Calculated properties

S1 Se1 W1 (P$\bar{3}$m1), (0001) face
functional: r²SCAN+rVV10
ionization potential: 5.83 eV

In2 Si1 Te1 (I$\bar{4}$2d), (110) face
functional: r²SCAN+rVV10
ionization potential: 4.97 eV

Al1 Cs1 Se2 (C2/c), (010) face
functional: r²SCAN+rVV10
ionization potential: 4.63 eV

Cu1 Rb2 S4 Ta1 (Fddd), (001) face
functional: r²SCAN+rVV10
ionization potential: 4.52 eV